Calculations on a neutral oxygen monovacancy (V_O) (site 2 of 3) in θ-Al2O3 (Al-rich limit, 30-atom supercell) with PBE+D4 (remark: doubtful: it includes the strain energy of another functional's geometry) yield an E_f of 1.27 eV.
Calculations on a neutral arsenic monovacancy (V_As) in ordered AlP0.5As0.5 [P-4m2] (pure-element reservoirs, 32-atom supercell) with PBEsol yield an E_f of 3.65 eV.
Calculations on a neutral Sb vacancy in PbSb2O3S3 [Cm] (27-atom cell, from the pure elements) with r2SCAN+rVV10 (remark: doubtful: it includes the strain energy of another functional's geometry) yield an E_f of 4.65 eV.
Calculations on a neutral palladium-on-platinum antisite (Pd_Pt) (site 2 of 2) in PdPt3S4 [Fmmm] (pure-element reservoirs, 24-atom supercell) with LDA (remark: doubtful: it includes the strain energy of another functional's geometry) yield an E_f of -0.01 eV.
With PBE, we obtain for a neutral silver monovacancy (V_Ag) in sylvanite AuAgTe4 (pure-element reservoirs, 24-atom supercell) an E_f of 0.70 eV.
With PET-OMat-S+D3(BJ) (machine-learned potential), we obtain for a neutral In-on-Ga antisite (next to 1 In and 3 Se) in In2Ga2Se3Te [P3m1] (32-atom cell, from the pure elements) an E_f of -0.02 eV.
Calculations on a neutral tantalum-on-molybdenum antisite (Ta_Mo) in TaMoN2 [P-6m2] (pure-element reservoirs, 36-atom supercell) with PBE (remark: doubtful: it includes the strain energy of another functional's geometry) yield an E_f of -1.85 eV.
With MACE-MPA-0+D3(BJ) (machine-learned potential), we obtain for a neutral scandium-on-indium antisite (Sc_In) in ordered Sc0.6In0.4N [R-3m] (pure-element reservoirs, 30-atom supercell) an E_f of -4.76 eV.
With r2SCAN, we obtain for a neutral silicon monovacancy (V_Si) (site 4 of 5) in SnGeCSi5 [P1] (pure-element reservoirs, 32-atom supercell) an E_f of 0.68 eV.
With r2SCAN, we obtain for a neutral carbon monovacancy (V_C) (site 2 of 3) in Nb2Si3C5 [Cm] (pure-element reservoirs, 30-atom supercell) an E_f of 0.61 eV.
With PET-MAD-S 1.6 (machine-learned potential), we obtain for a neutral Cu vacancy (next to 8 Al and 6 Cu) in IrCu5Al6 [Pmmm] (24-atom cell, from the pure elements) an E_f of 0.21 eV.
Calculations on a neutral cobalt monovacancy (V_Co) in Nb4Co4Sn3Pb [P-43m] (pure-element reservoirs, 24-atom supercell) with PBE+rVV10L (remark: doubtful: it includes the strain energy of another functional's geometry) yield an E_f of 2.55 eV.
With PBE+D3(BJ), we obtain for a neutral gallium interstitial (Ga_i) in Ga3PAs2 [P3m1] (pure-element reservoirs, 24-atom supercell) (remark: doubtful) an E_f of 2.74 eV.
With MACE-MPA-0 (machine-learned potential), we obtain for a neutral nickel monovacancy (V_Ni) in fluorite-type NiSi2 (Ni-rich limit, 24-atom supercell) an E_f of 2.36 eV.
Calculations on a neutral tin-on-germanium antisite (Sn_Ge) in ordered Sn0.25Ge0.5Si0.25O2 [C2/m] (pure-element reservoirs, 36-atom supercell) with PBE+rVV10L (remark: doubtful: it includes the strain energy of another functional's geometry) yield an E_f of 0.84 eV.
Calculations on a neutral scandium monovacancy (V_Sc) in Sc4Ir7Si6 [Im-3m] (pure-element reservoirs, 34-atom supercell) with r2SCAN yield an E_f of 4.58 eV.
With SevenNet-l3i5 (machine-learned potential), we obtain for a neutral N vacancy (site 2 of 2) in β-Si3N4 [P63/m] (42-atom cell, Si-rich) an E_f of 3.28 eV.
Calculations on a neutral germanium-on-silicon antisite (Ge_Si) (4-fold site) in ordered Ge1.5Si1.5N4 [R-3m] (pure-element reservoirs, 28-atom supercell) with PET-MAD-S 1.6 (machine-learned potential) yield an E_f of 2.20 eV.
With PET-OMAD-S (machine-learned potential), we obtain for a neutral zinc monovacancy (V_Zn) in L12 TiZn3 (Ti-rich limit, 32-atom supercell) an E_f of 1.44 eV.
Calculations on a neutral aluminum monovacancy (V_Al) (site 3 of 3) in InGa2Al3N6 [Cm] (pure-element reservoirs, 36-atom supercell) with WC (remark: doubtful: it includes the strain energy of another functional's geometry) yield an E_f of 9.53 eV.
Calculations on a neutral germanium-on-carbon antisite (Ge_C) in Ge3C [P63mc] (C-rich limit, 32-atom supercell) with PBEsol yield an E_f of -2.23 eV.
With PBE, we obtain for a neutral As-on-In antisite in InGaNAs [R3m] (28-atom cell, from the pure elements) an E_f of 2.05 eV.
With r2SCAN+D3(BJ)-ATM, we obtain for a neutral oxygen monovacancy (V_O) in antiperovskite Na3OCl (pure-element reservoirs, 40-atom supercell) an E_f of 5.58 eV.
With PW91, we obtain for a neutral Sb vacancy (8-fold site) in CaSb2 [P21/m] (24-atom cell, Sb-rich) (remark: doubtful: it includes the strain energy of another functional's geometry) an E_f of 0.67 eV.